Computed values

| formula | space group | method | result |
|---|---|---|---|
| TcAu2Tl5 | P21/m | r2SCAN meta-GGA | calculated density 12.38 g/cm^3; signed distance to the hull of all other phases (positive above) 49 meV per atom; atomization energy per atom 2.93 eV/atom; total DOS at the Fermi energy 0.48 per eV per atom |
| LaCuO3 | Pm-3m | r2SCAN meta-GGA | calculated density 7.34 g/cm^3; atomization energy per atom 5.52 eV/atom |
| CaAg2WS4 | Pca21 | r2SCAN meta-GGA | calculated density 5.49 g/cm^3; signed distance to the hull of all other phases (positive above) 43 meV per atom; atomization energy per atom 4.41 eV/atom |
| MgMn2SbN | P4/mmm | r2SCAN meta-GGA | calculated density 5.78 g/cm^3; signed distance to the hull of all other phases (positive above) 15 meV per atom; atomization energy per atom 3.59 eV/atom; total DOS at the Fermi energy 0.11 per eV per atom |
| AuInHfF6 | P21 | r2SCAN meta-GGA | calculated density 7.83 g/cm^3; signed distance to the hull of all other phases (positive above) 57 meV per atom; atomization energy per atom 5.00 eV/atom; total DOS at the Fermi energy 0.04 per eV per atom |
| Sr5Ga3TiTa3O18 | P3 | r2SCAN meta-GGA | calculated density 6.86 g/cm^3; signed distance to the hull of all other phases (positive above) 61 meV per atom; atomization energy per atom 6.20 eV/atom |
| TiTaF7 | Fmmm | r2SCAN+U+rVV10 | calculated density 4.28 g/cm^3 |
| LaTi6O12 | C2/m | HSE06 hybrid DFT | calculated density 4.68 g/cm^3; signed distance to the hull of all other phases (positive above) 71 meV per atom |
| SnSiF | R-3m | r2SCAN+rVV10 | calculated density 3.83 g/cm^3; signed distance to the hull of all other phases (positive above) 417 meV per atom; atomization energy per atom 4.06 eV/atom; total DOS at the Fermi energy 0.22 per eV per atom |
| YRhH6 | R-3m | r2SCAN meta-GGA | calculated density 5.00 g/cm^3; atomization energy per atom 3.40 eV/atom |
| Mg2MoSe3 | P1 | r2SCAN+rVV10 | calculated density 4.96 g/cm^3; signed distance to the hull of all other phases (positive above) 96 meV per atom; atomization energy per atom 4.03 eV/atom |
| Mo3O5 | P21/c | r2SCAN+U | calculated density 6.50 g/cm^3; signed distance to the hull of all other phases (positive above) 49 meV per atom |
| ScInN | P3m1 | r2SCAN meta-GGA | calculated density 6.18 g/cm^3; signed distance to the hull of all other phases (positive above) 373 meV per atom; atomization energy per atom 4.82 eV/atom; total DOS at the Fermi energy 0.42 per eV per atom |
| Fe3TiO6 | C2/m | r2SCAN+U | calculated density 4.72 g/cm^3; signed distance to the hull of all other phases (positive above) 165 meV per atom |
| CoNiIr3In2 | Cm | r2SCAN meta-GGA | calculated density 14.72 g/cm^3; signed distance to the hull of all other phases (positive above) 200 meV per atom; atomization energy per atom 5.01 eV/atom; total DOS at the Fermi energy 0.72 per eV per atom |
| La3Ga2P | Cmmm | r2SCAN meta-GGA | calculated density 5.65 g/cm^3; signed distance to the hull of all other phases (positive above) 40 meV per atom; atomization energy per atom 4.50 eV/atom; total DOS at the Fermi energy 0.70 per eV per atom |